crystal & space group & theory & remark & result \\
\hline
HfTi$_3$NbN$_5$ & I4mm & PET-OMat-S (machine-learned potential) & - & atomic volume 10.4 Å^3/atom \\
Ga$_5$AsSb$_4$ & Imm2 & r2SCAN+D3(BJ) & doubtful: it includes the strain energy of another functional's geometry & formation energy -0.23 eV atom⁻¹ \\